With transition-state theory on r²SCAN+rVV10 (no better than guessing on published processes), we obtain for the initial uptake of tetraisopropoxohafnium after the inhibitor aniline (100 Pa; a full layer wherever it stays) on clean W(110) compared with amorphous SiO$_{2}$ with an OH density of 4.1 nm⁻² (precursor at 10 Pa) (remark: this method missed its lab check on sticking probabilities; first steps on ideal surfaces, not a film's selectivity; one patch of a glass that a learned potential made; the slab has a lower form; this approach missed its lab check on selectivity; uptake on W(110) may be too high) a log10 of the uptake selectivity for W(110) over SiO$_{2}$ (ratio of rates) at 150 °C of 0.0, a log10 of the uptake selectivity for W(110) over SiO$_{2}$ (ratio of rates) at 250 °C of 0.0 and a log10 of the uptake selectivity for W(110) over SiO$_{2}$ (ratio of rates) at 350 °C of 0.0.